compound & theory & energy from the start [eV] \\
\hline
GaN: the GaN(10−10) surface with 1 Mg and 1 O added, structure 788b47 & r2SCAN meta-GGA & -0.23 \\
InSe: monolayer InSe with 3 O and 1 Se added, structure 851793 & r2SCAN meta-GGA & -0.40 \\
SiC: 4H-SiC with 1 B, 2 C and 1 N added, and 1 Si removed, in charge state +1, structure f1442c & PBEsol & 0.92 \\
ZrO2: monoclinic ZrO2 with 2 O, 1 Si and 1 H added, and 1 Zr removed, in charge state −1, structure 968a96 & PBEsol & -1.00 \\
AlN: AlN with 1 C and 3 O added, and 1 Al and 2 N removed, in charge state −1, structure d1e511 & PBEsol & -2.61 \\
Si: the Si(001) surface with 1 P and 1 H added, structure bae471 & PBEsol & -0.21 \\
HfO2: monoclinic HfO2 with 2 N and 1 O added, structure e3bb1f & PBEsol & 0.84 \\
Al2O3: the α-Al2O3(0001) surface with 1 F, 1 O and 1 H added, structure 3c0745 & PBEsol & -1.18 \\
InP: the InP(110) surface with 2 O, 1 Si and 2 H added, structure 519f0a & PBEsol & 0.98 \\
C: diamond with 4 H added, in charge state −1, structure 2710a4 & PBEsol & -6.03 \\
Ge: the Ge(001) surface with 1 Cl, 1 Ge, 1 S and 2 H added, structure 006b98 & PBEsol & -2.87 \\
MoS2: monolayer MoS2 with 1 Mo and 3 Si added, structure bb6c09 & PBEsol & -0.45 \\
SiO2: α-quartz with 1 F, 2 Ge and 2 O added, and 2 Si removed, in charge state −1, structure 9e20cc & r2SCAN meta-GGA & -1.95 \\
Ru: the Ru(0001) surface with 1 O, 2 Ru and 1 H added, structure b7b23d & PBEsol & 0.31 \\
WSe2: monolayer WSe2 with 2 Nb added, and 1 Se and 2 W removed, structure 13115a & PBEsol & -0.06 \\